DFT results

Compound; Space group; System; Theory; Remark; Formation energy [eV]
tetragonal NbTaSi2P2; P4mm; neutral tantalum vacancy (VTa), 24-atom cell, chemical potentials of the pure elements; DFT-LDA; doubtful: it includes the strain energy of another functional's geometry; 4.39
hexagonal FeCa6N5; P6_3/mcm; neutral iron-on-calcium antisite defect (FeCa), 24-atom cell, chemical potentials of the pure elements; PET-OMat-S (machine-learned potential); -; 2.00
pyrite PtP2; -; neutral hydrogen interstitial (H_i), supercell size: 24 atoms, chemical potential limit: P-rich; DFT-LDA; doubtful: it includes the strain energy of another functional's geometry; 1.62
tetragonal Al5PdY; P4/mmm; neutral palladium vacancy (VPd), 28-atom cell, chemical potentials of the pure elements; SCAN; doubtful: it includes the strain energy of another functional's geometry; 3.65
Mg2BeCd3Te6; P3m1; neutral Te vacancy (site 6 of 6), 48-atom cell, from the pure elements; HSE06 hybrid DFT; -; 3.21
hexagonal Hf3SrN4; P6_3/mmc; neutral nitrogen interstitial (N_i), 48-atom cell, chemical potentials of the pure elements; SevenNet-l3i5 (machine-learned potential); -; 1.70
rhombohedral Al2Ti5N3; R-3m; neutral titanium interstitial (Ti_i), 40-atom cell, chemical potentials of the pure elements; r2SCAN meta-GGA; -; 4.46
Fe3Co2Pt3Ni4; Pm; neutral Fe-on-Co antisite (next to 4 Fe, 5 Ni and 3 Pt), 24-atom cell, from the pure elements; MACE-MPA-0 (machine-learned potential); -; -0.05
rhombohedral Zn2Hg2MgS5; R3m; neutral magnesium-on-zinc antisite defect (MgZn) (site 2 of 2), 30-atom cell, chemical potentials of the pure elements; WC; doubtful: it includes the strain energy of another functional's geometry; -1.47
hexagonal Pt3CaB; P-6m2; neutral nitrogen interstitial (N_i), 30-atom cell, chemical potentials of the pure elements; DFT (PBEsol); -; 1.94
Sc3ZrPd12; P4/mmm; neutral Pd vacancy (site 4 of 5), 32-atom cell, from the pure elements; r2SCAN meta-GGA; -; 1.73
monoclinic AlGa4P3As2; Cm; neutral aluminum-on-arsenic antisite defect (AlAs) (next to 2 Al and 2 Ga), 30-atom cell, chemical potentials of the pure elements; HSE06 hybrid DFT; doubtful: it includes the strain energy of another functional's geometry; 3.89
tetragonal AuPt3La2Si4; P-4m2; neutral platinum-on-silicon antisite defect (PtSi) (site 1 of 3), 30-atom cell, chemical potentials of the pure elements; PET-OMAD-S (machine-learned potential); -; 1.18
CoGa2Al6; P31m; neutral Al-on-Ga antisite, 54-atom cell, from the pure elements; r2SCAN meta-GGA; -; 0.26
monoclinic Ba2CN2BrI; Cm; neutral carbon-on-bromine antisite defect (CBr), 28-atom cell, chemical potentials of the pure elements; HSE06 hybrid DFT; -; 7.97
SiS; -; neutral sulfur-on-silicon antisite defect (SSi) in a sheet, supercell size: 48 atoms, chemical potential limit: Si-rich; DFT-LDA; doubtful: it includes the strain energy of another functional's geometry; 3.20
orthorhombic Sn2BaO3; Pnna; neutral tin interstitial (Sn_i), 24-atom cell, chemical potentials of the pure elements; DFT-LDA; doubtful: it includes the strain energy of another functional's geometry; 2.18
orthorhombic Sn3GeO8; Immm; neutral lithium interstitial (Li_i), 24-atom cell, chemical potentials of the pure elements; r2SCAN meta-GGA; -; -0.43
cubic Rh3ScC; Pm-3m; neutral oxygen interstitial (O_i), 35-atom cell, chemical potentials of the pure elements; DFT (PBEsol); -; -1.14
AgAl7; P4/mmm; neutral Al interstitial, 32-atom cell, Al-rich; r2SCAN meta-GGA; doubtful; 2.48
rhombohedral MnPbMg2O6; R3; neutral magnesium vacancy (VMg) (site 2 of 2), 40-atom cell, chemical potentials of the pure elements; r2SCAN meta-GGA; -; 8.74
monoclinic SrPO3F; P2_1/c; neutral oxygen vacancy (VO) (site 2 of 3), 24-atom cell, chemical potentials of the pure elements; DFT (PBEsol); -; 4.41
tetragonal Bi9La2Sr; P4/mmm; neutral lanthanum interstitial (La_i), 24-atom cell, chemical potentials of the pure elements; r2SCAN+SOC; doubtful: it includes the strain energy of another functional's geometry; 0.04
orthorhombic K2CsBr3; Immm; neutral bromine vacancy (VBr) (site 2 of 2), 30-atom cell, chemical potentials of the pure elements; HSE06 hybrid DFT; -; 4.25